Calculated properties

[r²SCAN molecular dynamics] reconstructed clean monoclinic HfO2(001) after O → 2 F replacement at a density of 2.8 per nm², recoil ejection of HfF2 from the surface, kick along the outward normal to the group HfF2 as a whole with ligands that it shared with its neighbours, which has 4 Hf-O and 2 F-Hf bonds to the surface and whose Hf lies 1.21 Å below the highest atom, 1.06 nm² cell at 0 K (remark: not checked against measurements; may be off, as the trajectory didn't conserve energy well; the threshold for a recoil of one of its atoms alone could be quite different): Eth for ejection of Hf as HfF2O = 21.1 eV
[r²SCAN molecular dynamics] (111)-oriented Si slab with one Si-H bond per top atom, to which 2.6 HF per nm² is then added, recoil ejection of F from the surface, kick along the outward normal to the F atom, which has 1 F-Si bond to the surface and is outermost, 1.15 nm² cell at 0 K (remark: this method missed its lab check on differences between elements' cohesive energies; may be off, as the trajectory didn't conserve energy well): Eth for ejection of F as F3Si = 4.79 eV
[r²SCAN molecular dynamics] 4H-SiC(0001), with one OH on each top Si atom, recoil ejection of C from the surface, kick along the outward normal to the C atom, which has 4 C-Si bonds to the surface and lies 2.67 Å below the highest atom, 0.98 nm² cell at 0 K (remark: not checked against measurements; it passes close to another atom): threshold energy for recoil ejection = 20.3 eV, Eth(recoil)/E_removal(frozen atoms) = 1.50
[r²SCAN molecular dynamics] initially clean W(110) with 4.7 F atoms added per nm², recoil ejection of F from the surface, kick along the outward normal to the F atom, which has 3 F-W bonds to the surface and lies 0.12 Å below the highest atom, 0.85 nm² cell at 0 K (remark: this method missed its lab check on differences between elements' cohesive energies): threshold energy for recoil ejection = 5.28 eV, Eth(recoil)/E_removal(frozen atoms) = 1.02
[r²SCAN molecular dynamics] Cl-doped ML MoS2, 1.4 nm⁻² of Cl on S sites, recoil ejection of Mo from the surface, kick along the outward normal to the Mo atom, which has 5 Mo-S and 1 Mo-Cl bonds to the surface and lies 1.77 Å below the highest atom, 1.40 nm² cell at 0 K (remark: not checked against measurements; it probably has to squeeze past another atom): Eth for ejection of Mo as MoCl = 15.3 eV
[r²SCAN molecular dynamics] bare bixbyite In2O3(111), recoil ejection of O from the surface, kick along the outward normal to the O atom, which has 4 O-In bonds to the surface and lies 1.36 Å below the highest atom, 1.78 nm² cell at 0 K (remark: not checked against measurements): threshold energy for recoil ejection = 7.38 eV, Eth(recoil)/E_removal(frozen atoms) = 1.14
[r²SCAN molecular dynamics] initially bare TiN(100), then modified (added F: 11.2 per nm²), recoil ejection of TiF from the surface, kick along the outward normal to the group TiF as a whole, which has 5 Ti-N bonds to the surface and whose Ti lies 1.76 Å below the highest atom, 0.71 nm² cell at 0 K (remark: not checked against measurements; the threshold for a recoil of one of its atoms alone could be quite different): threshold energy for recoil ejection = 9.63 eV, Eth(recoil)/E_removal(frozen atoms) = 1.16
[r²SCAN molecular dynamics] initially bare Ge(100), with buckled dimers (p(2×2)), then modified (added HCl: 1.6 per nm²), recoil ejection of Cl from the surface, kick along the outward normal to the Cl atom, which has 1 Cl-Ge bond to the surface and is outermost, 1.28 nm² cell at 0 K (remark: this method missed its lab check on differences between elements' cohesive energies): threshold energy for recoil ejection = 3.95 eV, Eth(recoil)/E_removal(frozen atoms) = 1.08
[r²SCAN molecular dynamics] initially clean Al(110) with 13.3 Cl atoms added per nm², recoil ejection of AlCl from the surface, kick along the outward normal to the group fragment of 1 Al and 1 Cl as a whole with ligands that it shared with its neighbours, which has 6 Al-Al and 1 Cl-Al bonds to the surface and whose Al lies 5.69 Å below the highest atom, 0.90 nm² cell at 0 K (remark: this method missed its lab check on differences between elements' cohesive energies; may be off, as the trajectory didn't conserve energy well; it passes close to another atom; the threshold for a recoil of one of its atoms alone could be quite different): Eth for ejection of Al as Al4Cl10 = 5.88 eV